{"compound": "CsLaS2", "space_group": "R-3m", "system": "ε_biax = +2% in the (0001) plane", "method": "DFT-PBE", "remark": "without LO-TO splitting", "highest zone-center phonon frequency [cm-1]": 230}